Calculations on polar orthorhombic (Pca21) ZrO2 with Ce on 6.25% of the cation sites ((001) film at -1% biaxial strain, one quasi-random Zr30Ce2O64 cell, uniform polarization reversal with the polar and spacer layers swapping roles) with DFT (r2SCAN) (remark: not checked against measurements) yield a switching barrier of 33.2 meV per formula unit, an energy of the reversed state relative to the start, with the dopants left in place of 0.0 meV per formula unit and a spontaneous polarization (half the charge switched along c) of 52.3 μC/cm². Calculations on wurtzite AlN with 25% Zn and 25% Hf on the cation sublattice (stress-free, single Al24Zn12Hf12N48 special quasirandom structure, collective polarization reversal through the hexagonal-BN-like intermediate) with HSE06 on r2SCAN+rVV10 geometries (remark: not checked against measurements) yield a switching barrier of 113.5 meV per formula unit. Calculations on wurtzite GaN with 8.33% Lu on the cation sublattice ((0001) film, 0% biaxial strain, Ga44Lu4N48 SQS cell, homogeneous polarization switching via the h-BN-like structure) with DFT (LDA) (remark: not checked against measurements) yield a switching barrier of 514.3 meV per formula unit, an energy of the reversed state relative to the start, with the dopants left in place of 0.0 meV per formula unit and a spontaneous polarization (half the charge switched along c) of 131.2 μC/cm². Calculations on polar orthorhombic (Pca21) ZrO2 with Fe on 6.25% of the cation sites and compensating vacancies on 1.56% of the O sites (stress-free, one quasi-random Zr30Fe2O63 cell, uniform polarization reversal through the tetragonal structure) with DFT-PBEsol (remark: not checked against measurements) yield a switching barrier of 34.4 meV per formula unit, an energy of the reversed state relative to the start, with the dopants left in place of 23.6 meV per formula unit and a spontaneous polarization (half the charge switched along c) of 48.5 μC/cm².